1. Ga3AlAs4 (space group Amm2): HSE highest Γ-point phonon frequency of the simulation cell 369.5 cm^-1
2. Cs2Rb2Br3I (space group Cmmm): r²SCAN highest Γ-point phonon frequency of the simulation cell 92.89 cm^-1, ΔH_mix relative to Rb4Br3I (Cmmm) and Cs4Br3I (Cmmm) 7.357 meV per atom
3. ordered MgSe0.5Te0.5 (space group I-42d): GGA-PBEsol highest Γ-point phonon frequency of the simulation cell 299.8 cm^-1
4. Ga2AlP2Sb (space group Imm2): GGA-PBEsol highest Γ-point phonon frequency of the simulation cell 407.1 cm^-1